formula; space group; system; functional; remark; energy relative to the Cm ordering [meV/atom]
ordered Sn0.25Ge0.75Se; No. 6; -; SevenNet-l3i5 (machine-learned potential); -; 0.966
gallium aluminum phosphide (GaAl2P3); No. 36; Cmc21 ordering, 44% unlike pairs; PBE; -; -0.033
Ge2BiSbTe5; P1; P1 order with 33% unlike pairs; PET-MAD-S 1.6 (machine-learned potential); doubtful: the cells may differ in a second way, such as a distortion that only some of them made, so their differences needn't come from the stated change; -2.617
Sn5Ge3O8; P4mm; P4mm order with 33% unlike pairs; optB86b-vdW; doubtful: it includes the strain energy of another functional's geometry; 0.821
ordered NbAs0.75P0.25; No. 1; P1 ordering, 38% unlike pairs; PBEsol; -; 0.282
ordered Zn0.25Cd0.75S; No. 8; P1 ordering, 46% unlike pairs; MACE-MPA-0 (machine-learned potential); -; -5.887
Y2GeSiO7; C2/m; C2/m order with 100% unlike pairs; PBEsol; -; 0.381
Pt3Se2Te4; No. 12; C2/m ordering, 44% unlike pairs; optB88-vdW; doubtful: it includes the strain energy of another functional's geometry; -6.169